Simulation summary

Ni6CrNb [Pmm2]
functional: r2SCAN
C11: 379 GPa
C12: 129 GPa
C13: 137 GPa
C22: 348 GPa
C23: 151 GPa
C33: 345 GPa